Simulation summary

Task: estimate the LDA on r²SCAN+rVV10 geometries result for a free-standing (011) film of 12 cation layers cut from polar orthorhombic (Pca21) Hf0.5Zr0.5O2 (polar axis c, Hf and Zr in alternate planes, 1×2 cell, with 1 × (O²⁻ added on the positive face and O²⁻ taken off on the negative face) per 75 Å² cell) (remark: not checked against measurements; rough, as the bare film leaves this phase).
Answer: energy change relative to the bare film per pair of surface charges added (negative = favorable) 1.054 eV

Q: What does PBEsol on r²SCAN+rVV10 geometries give for a free-standing (101) film of 12 cation layers cut from polar orthorhombic (Pca21) ZrO2 (polar axis c, with 1 × (OH⁻ added on the positive face and H⁺ added on the negative face) per 37 Å² cell) (remark: not checked against measurements; rough, as the bare film leaves this phase)?
A: The H2O adsorption energy per pair of charges placed on the faces, relative to the clean slab (negative if exothermic) is -2.724 eV.

Task: estimate the one-shot HSE06 on r²SCAN+rVV10 orbitals and geometries result for a free-standing (100) film of 8 cation layers cut from tetragonal (P42/nmc) HfO2 (indexed on a 3.6 × 3.6 × 5.2 Å cell, with 2 × (O replaced by 2 F) on each face per 37 Å² cell) (remark: not checked against measurements; it may have no barrier to the lower form; rough, as the bare film leaves this phase; only metastable).
Answer: E(products) − E(reactants) per O replaced by 2 F when the clean slab reacts with HF and liberates H2O -1.857 eV